First-principles data

At the PBEsol level, ordered Sr0.5Ca0.5TiO3 (I-42m) (remark: doubtful: the cell and its end members may not have kept one structure) shows a mixing energy relative to SrTiO3 and CaTiO3 in the I4/mcm structure of 6.355 meV atom⁻¹.